Computed values

r²SCAN run on tetragonal cesium azide in I4/mcm finished: magnetic moment = 0.00 μ_B/atom
r²SCAN run on (11-20) Ba₄PtO₆ surface in R-3c finished: valence band maximum below the vacuum level = 2.68 eV
r²SCAN run on 6H-Ba₃InRu₂O₉ finished: bulk modulus B = 134 GPa
derived from AMSET without the carriers' screening of phonons (r²SCAN's bands fitted to HSE06's, with spin-orbit coupling), and from the phonons' Boltzmann equation (r²SCAN+rVV10) run on Bi₂SeS₂ in Pnma, temperature: 300 finished: maximum n-type thermoelectric figure of merit at 600 K (κL scaled from 300 K) = 0.304
r²SCAN run on Cd3ZnTe4 in I-42m finished: r2SCAN electron-phonon coupling constant λ at a doping of 0.05 holes per atom = 0.175, logarithmic average phonon frequency ω_log at 0.05 holes per atom in r2SCAN = 6.8 meV, anisotropic Tc at a doping of 0.05 holes per atom (r2SCAN) = 0.0 K, r2SCAN superconducting transition temperature at a doping of 0.05 holes per atom = 0.0 K
r²SCAN run on K7P in C2/c (remark: the magnetic order is undecided) finished: largest atomic magnetic moment = 0.14 μ_B, magnetization = 0.02 T, Fermi-level spin polarization magnitude = 7 %
r²SCAN run on W₂SbAs₃O₁₂ in Pm finished: formation energy = -1.73 eV per atom
r²SCAN run on (010) Zr₃AlN surface in Cmcm finished: WF = 3.81 eV